Simulation summary

compound & space group & functional & remark & result \\
\hline
CuPtSe4 & C2/m & r²SCAN+rVV10 & - & interband imaginary permittivity ε″ at 0.5 eV 63; interband imaginary permittivity ε″ at 0.75 eV 54; interband imaginary permittivity ε″ at 1 eV 41; interband imaginary permittivity ε″ at 1.25 eV 37; interband imaginary permittivity ε″ at 1.5 eV 31; interband imaginary permittivity ε″ at 2 eV 23 \\
CH7N7O4 & Pc & r²SCAN+rVV10 & - & density-of-states mass of conduction electrons 11 m0; effective density of states at the conduction band edge at 300 K 8.6e+20 per cm³; gap to the next-higher conduction band 0.00 eV; m_h 4.5 m0; hole DOS effective mass 11 m0; effective density of states in the valence band at 300 K 8.8e+20 per cm³ \\
KLiCdO2 & C2/m & r2SCAN & - & electron effective mass along the b axis 0.36 m0; electron mass in a direction 15° away from the perpendicular to the b–c plane 0.41 m0; effective electron mass at 15° to the c direction 0.56 m0 \\
In2YCsBr6 & R3 & r²SCAN+rVV10 shifted to the HSE06 gap & - & direct optical absorption onset E_onset at 1 μm⁻¹ 4.07 eV; calculated offset of the absorption onset above the band gap 0.25 eV; direct optical absorption onset E_onset at 10 μm⁻¹ 4.07 eV; direct absorption coefficient at 589 nm 0.00 per μm; ideal PCE at 0.5 μm absorber thickness (direct transitions only) 0.0 % \\
Ru5VZr2B2 & P4/mbm & r2SCAN & - & real permittivity ε′ at 633 nm 14; optical dielectric constant (imaginary part, 633 nm) 34 \\
Lu2RaF8 & C2/m & r2SCAN & - & CBM effective mass 0.53 m0 \\
MgMnCo2C & P4/mmm & r2SCAN & - & C-site V_zz -0.64 ×10²¹ V/m²; EFG asymmetry parameter η at the C site 0.41 \\
TcCu2CsBr8 & C2/m & r²SCAN+rVV10 & - & calculated energy gap 0.05 eV \\
SnAg2K2Te4 & Fmm2 & r²SCAN+rVV10 shifted to the HSE06 gap & - & refractive index n_a at 589 nm 3.01; refractive index along the b axis at 589 nm 3.97; refractive index n_c at 589 nm 4.48 \\
B2 ZnMn & Pm-3m & r2SCAN & metallic, and in good metals electrons carry most of the heat & B/G ratio 2.51; longitudinal wave velocity 4.51 km/s; shear wave velocity 2.30 km/s; v_m 2.58 km/s; Debye temperature θ_D 318 K; minimum lattice thermal conductivity 0.87 W/(m K) \\
Ba(N3)Br & P21/m & r2SCAN & - & 5p-projected electron count per Ba site in the occupied bands 6.0; occupied Ba 5p band centre relative to the VBM -11.12 eV; 2p-projected electron count per N site in the occupied bands 3.3; occupied N 2p band centre relative to the VBM -4.02 eV; 4p-projected electron count per Br site in the occupied bands 5.8; occupied Br 4p band centre relative to the VBM -1.04 eV \\
B2 PdCu & Pm-3m & r2SCAN & - & average QTAIM atomic volume of Pd 15.6 Å³; average QTAIM atomic volume of Cu 10.9 Å³ \\